HSE06 hybrid DFT run on Tc₂As₃P₅ [No. 1], fixed Mn₂As₃P₅ cell finished: calculated E_gap = 0.91 eV
HSE06 hybrid DFT run on AlZrZnSn [Pmmm] finished: calculated E_gap = 0.00 eV
HSE12s run on Y₃AgAu₂Cu₃In₃ [No. 44] finished: calculated E_gap = 0.00 eV
DFT (PBEsol) run on HfTiOS [R3m] finished: calculated E_gap = 0.00 eV
HISS+SOC run on AgAl₇ [No. 12] finished: calculated E_gap = 0.00 eV
OFR2 run on TiNi4Al5 [P4/mmm], on the lattice of CoNi4Al5 finished: calculated E_gap = 0.00 eV
TPSS run on CoAsS [No. 31], [010], [001] shear strain component = +2.4% finished: calculated E_gap = 0.00 eV [measured: unstrained CoAsS (cobaltite, Pca21): band gap 0.6 eV (298 K)]
vdW-DF-cx run on Ga3BN2P2 [P3m1] finished: calculated E_gap = 0.00 eV